At the PBEsol (partly with r2SCAN force constants) + T-matrix level, a substitutional Co dopant in Si (neutral charge state with 1 unpaired electron) (remark: not checked against measurements; leaves out scattering by the defect's spin or reorientation; rough, as its electronic state depends on the k-points) shows a resonance frequency for phonon scattering of 1.7 THz.
At the HSE06 (partly with r2SCAN force constants) + T-matrix level, a substitutional Bi dopant in cubic diamond (C) (charge state +1) (remark: not checked against measurements; from a small supercell, whose images affect the defect strongly) shows a resonance frequency for phonon scattering of 5.0 THz.
According to r2SCAN + T-matrix, Ca on Ga's site in ZnInGaO4 (R3m) (ordered model, charge -1) (remark: not checked against measurements; the defect's scattering is probably a little low; a weak resonance can come from the cell's size; the real, disordered material conducts heat much less well) has a resonance frequency for phonon scattering of 2.4 THz.
According to PBEsol (partly with r2SCAN force constants) + T-matrix, Ir incorporated on the C sublattice in 3C-SiC (charge state +1) (remark: not checked against measurements; the defect's scattering is probably a little low; a weak resonance can come from the cell's size; from a small supercell, whose images affect the defect strongly) has a resonance frequency for phonon scattering of 2.6 THz.
According to r2SCAN + T-matrix, Ca incorporated on the Al sublattice in AlN (charge state -1) (remark: not checked against measurements; the defect's scattering is probably a little low; a weak resonance can come from the cell's size) has a resonance frequency for phonon scattering of 4.6 THz.
According to PBEsol (partly with r2SCAN force constants) + T-matrix, V on Si's site in beta-Si3N4 (P63/m) (charge -1, 2 unpaired electrons) (remark: not checked against measurements; the defect's scattering is probably a little low; a weak resonance can come from the cell's size; leaves out scattering by the defect's spin or reorientation; this method makes the pure crystal's conductivity far too high) has a resonance frequency for phonon scattering of 4.2 THz.
At the r2SCAN + T-matrix level, Cu incorporated on the Al sublattice in AlAs (charge state -2) (remark: not checked against measurements; the defect's scattering is probably a little low; a weak resonance can come from the cell's size) shows a resonance frequency for phonon scattering of 2.2 THz.
At the r2SCAN + T-matrix level, interstitial O in InP (charge-neutral) (remark: not checked against measurements; rough, as an atom is too loosely held to be harmonic) shows a resonance frequency for phonon scattering of 0.90 THz.
At the r2SCAN + T-matrix level, Sn incorporated on the Ga sublattice in GaN (charge state +1) (remark: not checked against measurements; the defect's scattering is probably a little low; a weak resonance can come from the cell's size) shows a resonance frequency for phonon scattering of 3.8 THz.
According to r2SCAN + T-matrix, Er incorporated on the Al sublattice in alpha-Al₂O₃ (charge-neutral) (remark: not checked against measurements) has a resonance frequency for phonon scattering of 3.0 THz.
According to HSE06 (partly with r2SCAN force constants) + T-matrix, interstitial H in GaP (charge state -1) (remark: not checked against measurements; the defect's scattering is probably a little low; a weak resonance can come from the cell's size) has a resonance frequency for phonon scattering of 2.0 THz.
At the PBEsol (partly with r2SCAN force constants) + T-matrix level, B incorporated on the Be sublattice in alpha-BeO (relaxed off-site B configuration, -1 charge state) (remark: not checked against measurements; the defect's scattering is probably a little low; a weak resonance can come from the cell's size) shows a resonance frequency for phonon scattering of 5.1 THz.
According to PBEsol (partly with r2SCAN force constants) + T-matrix, Ta incorporated on the Ga sublattice in corundum-type Ga₂O₃ (charge state +2) (remark: not checked against measurements; the defect's scattering is probably a little low; a weak resonance can come from the cell's size) has a resonance frequency for phonon scattering of 2.7 THz.
At the HSE06 (partly with r2SCAN force constants) + T-matrix level, S incorporated on the O sublattice in MgO (charge-neutral) (remark: not checked against measurements) shows a resonance frequency for phonon scattering of 6.8 THz.
At the HSE06 (partly with r2SCAN force constants) + T-matrix level, H incorporated on the O sublattice in rutile SnO₂ (P4₂/mnm) (charge state +1) (remark: not checked against measurements; the defect's scattering is probably a little low; a weak resonance can come from the cell's size) shows a resonance frequency for phonon scattering of 1.9 THz.
According to r2SCAN + T-matrix, Mo incorporated on the B sublattice in cubic BAs (defect charge +1, spin magnetic moment 2 μB) (remark: not checked against measurements; leaves out scattering by the defect's spin or reorientation) has a resonance frequency for phonon scattering of 2.6 THz.
According to r2SCAN + T-matrix, interstitial F in InAs (charge state -1) (remark: not checked against measurements; the defect's scattering is probably a little low; a weak resonance can come from the cell's size; the host's gap nearly or wholly closes in this functional) has a resonance frequency for phonon scattering of 2.5 THz.
According to r2SCAN + T-matrix, P incorporated on the O sublattice in bixbyite In₂O₃ (Ia3̄) (q = +5, P displaced from the lattice site on relaxation, similar to a vacancy–interstitial complex) (remark: not checked against measurements; the defect's scattering is probably a little low; a weak resonance can come from the cell's size; rough, as an atom is too loosely held to be harmonic) has a resonance frequency for phonon scattering of 0.77 THz.
At the r2SCAN + T-matrix level, Zn incorporated on the Si sublattice in zinc blende Ge₀.₅Si₀.₅ (ordered structure, -2 charge state) (remark: not checked against measurements; the real, disordered material conducts heat much less well) shows a resonance frequency for phonon scattering of 2.3 THz.
According to HSE06 (partly with r2SCAN force constants) + T-matrix, Sb incorporated on the B sublattice in zinc blende BN (+1 charge state with 1 unpaired e⁻) (remark: not checked against measurements; the defect's scattering is probably a little low; a weak resonance can come from the cell's size; leaves out scattering by the defect's spin or reorientation; from a small supercell, whose images affect the defect strongly) has a resonance frequency for phonon scattering of 5.5 THz.
At the HSE06 (partly with r2SCAN force constants) + T-matrix level, I incorporated on the As sublattice in GaAs (charge state +2) (remark: not checked against measurements; the defect's scattering is probably a little low; a weak resonance can come from the cell's size) shows a resonance frequency for phonon scattering of 3.6 THz.